Computed values

1. BaLa2InN (space group P4/mmm): PET-OMat-S (machine-learned potential) formation energy per atom -0.69 eV atom⁻¹
2. AgCuIn2 (space group Amm2): r2SCAN+SOC formation energy per atom 0.03 eV atom⁻¹
3. AgHg2GaTe4 (space group I-42m): PET-OMat-S (machine-learned potential) formation energy per atom -0.22 eV atom⁻¹
4. Zn5S2SeTe2 (space group R3m): r²SCAN formation energy per atom -0.73 eV atom⁻¹
5. Sb3Al2PAs4 (space group R3m): PET-MAD-S 1.6 (machine-learned potential) formation energy per atom -0.06 eV atom⁻¹
6. Ti3V3C4Si2 (space group P3m1): vdW-DF-cx (remark: doubtful: it includes the strain energy of another functional's geometry) formation energy per atom -0.80 eV atom⁻¹
7. RuCo2Al3 (space group P4/mmm): HSE06 (remark: doubtful: it includes the strain energy of another functional's geometry) formation energy per atom -0.60 eV atom⁻¹
8. Ta2Pd (space group I4/mcm): PBEsol formation energy per atom -0.11 eV atom⁻¹
9. Hg2GeSiAs4 (space group I-4): revTPSS (remark: doubtful: it includes the strain energy of another functional's geometry) formation energy per atom 0.05 eV atom⁻¹
10. Ga5AlNP5 (space group Cm): AM05 (remark: doubtful: it includes the strain energy of another functional's geometry) formation energy per atom -0.35 eV atom⁻¹
11. Sn2MoSiO6 (space group R3): r2SCAN+rVV10 formation energy per atom -1.96 eV atom⁻¹
12. BiInSb2Se6 (space group R3m): rVV10 formation energy per atom -0.34 eV atom⁻¹